With r2SCAN meta-GGA, we obtain for MgTiCo2 in Fm-3m a volume-normalized absorption cross section of a small nanosphere in water (400–700 nm) of 10 μm²/μm³ and a volume-normalized absorption cross section of a small nanosphere in water (700–1350 nm) of 4.9 μm²/μm³.

With r2SCAN meta-GGA, we obtain for HfNi2Ti2 in P4/mbm a volume-normalized absorption cross section of a small nanosphere in water (400–700 nm) of 14 μm²/μm³ and a volume-normalized absorption cross section of a small nanosphere in water (700–1350 nm) of 3.9 μm²/μm³.

With r2SCAN meta-GGA, we obtain for Ge4Ir2ScY in Immm a volume-normalized absorption cross section of a small nanosphere in water (400–700 nm) of 12 μm²/μm³ and a volume-normalized absorption cross section of a small nanosphere in water (700–1350 nm) of 7.2 μm²/μm³.

Calculations on Ba2In4PtRh in Amm2 with r2SCAN meta-GGA yield a volume-normalized absorption cross section of a small nanosphere in water (400–700 nm) of 20 μm²/μm³ and a volume-normalized absorption cross section of a small nanosphere in water (700–1350 nm) of 6.9 μm²/μm³.

With r2SCAN meta-GGA, we obtain for GaRhSrZn2 in P4/mmm a volume-normalized absorption cross section of a small nanosphere in water (400–700 nm) of 12 μm²/μm³ and a volume-normalized absorption cross section of a small nanosphere in water (700–1350 nm) of 5.4 μm²/μm³.

With r2SCAN meta-GGA, we obtain for La4PdZn in F-43m a volume-normalized absorption cross section of a small nanosphere in water (400–700 nm) of 21 μm²/μm³ and a volume-normalized absorption cross section of a small nanosphere in water (700–1350 nm) of 3.5 μm²/μm³.

With r2SCAN meta-GGA, we obtain for AlAu4BaMg2 in R-3m a volume-normalized absorption cross section of a small nanosphere in water (400–700 nm) of 15 μm²/μm³ and a volume-normalized absorption cross section of a small nanosphere in water (700–1350 nm) of 4.5 μm²/μm³.

Calculations on In2Y in Imma with r2SCAN meta-GGA yield a volume-normalized absorption cross section of a small nanosphere in water (400–700 nm) of 12 μm²/μm³ and a volume-normalized absorption cross section of a small nanosphere in water (700–1350 nm) of 6.0 μm²/μm³.

Calculations on ThY2 in R-3m with r2SCAN meta-GGA yield a volume-normalized absorption cross section of a small nanosphere in water (400–700 nm) of 12 μm²/μm³ and a volume-normalized absorption cross section of a small nanosphere in water (700–1350 nm) of 4.6 μm²/μm³.

Calculations on NNi2Sn2Sr2 in C2/m with r2SCAN meta-GGA yield a volume-normalized absorption cross section of a small nanosphere in water (400–700 nm) of 24 μm²/μm³ and a volume-normalized absorption cross section of a small nanosphere in water (700–1350 nm) of 6.8 μm²/μm³.

Calculations on hafnium monoboride in Cmcm with r2SCAN meta-GGA yield a volume-normalized absorption cross section of a small nanosphere in water (400–700 nm) of 17 μm²/μm³ and a volume-normalized absorption cross section of a small nanosphere in water (700–1350 nm) of 6.5 μm²/μm³.

With r2SCAN meta-GGA, we obtain for GdPd2Si2 in I4/mmm a volume-normalized absorption cross section of a small nanosphere in water (400–700 nm) of 27 μm²/μm³ and a volume-normalized absorption cross section of a small nanosphere in water (700–1350 nm) of 6.1 μm²/μm³.